Computed values

With RPBE, we obtain for N interstitial at the 1/2⟨111⟩ edge dislocation in Fe (Im-3m) (dislocation with b = 1/2⟨111⟩ lying along ⟨112⟩ in the (110) slip plane, defect–image distance 7.0 Å along the line) (remark: functionals differ widely in iron) a m_Hirshfeld(N) at the dislocation core of 0.04 μ_B.